DFT results

1. AcIr6Si4 [P-6m2]: r²SCAN density ρ 14.75 g cm⁻³, energy relative to competing phases 14 meV atom⁻¹, cohesive energy 6.73 eV per atom, electronic density of states at the Fermi level N(E$_F$) 0.30 per eV per atom
2. Fe13Ge3 [Pm-3m]: r²SCAN density ρ 8.17 g cm⁻³, energy relative to competing phases 31 meV atom⁻¹, cohesive energy 4.55 eV per atom, electronic density of states at the Fermi level N(E$_F$) 0.66 per eV per atom
3. BaSrCaIn$_6$O$_{12}$ [#174]: r²SCAN density ρ 6.75 g cm⁻³, energy relative to competing phases 12 meV atom⁻¹, cohesive energy 4.81 eV per atom
4. SrLaMgRuO6 [Pc]: r²SCAN density ρ 6.07 g cm⁻³, energy relative to competing phases -21 meV atom⁻¹, cohesive energy 5.77 eV per atom
5. In$_{15}$RhSe$_{16}$S$_8$ [#1]: r2SCAN+rVV10 density ρ 4.36 g cm⁻³, energy relative to competing phases 136 meV atom⁻¹, cohesive energy 3.40 eV per atom
6. Hf$_3$NbFe$_8$ [#156]: r²SCAN density ρ 10.37 g cm⁻³, energy relative to competing phases 13 meV atom⁻¹, cohesive energy 5.42 eV per atom, electronic density of states at the Fermi level N(E$_F$) 0.61 per eV per atom
7. Zn(IO$_3$)$_2$·2H$_2$O [#2]: r2SCAN+rVV10 density ρ 4.45 g cm⁻³, energy relative to competing phases -6 meV atom⁻¹, cohesive energy 3.29 eV per atom [lab value: Zn(IO3)2(H2O)2 (phase not stated): density 4.223 g/cm³ (298 K)]
8. SbAsSe$_3$ [#14]: r2SCAN+rVV10 density ρ 5.22 g cm⁻³, energy relative to competing phases 18 meV atom⁻¹, cohesive energy 2.99 eV per atom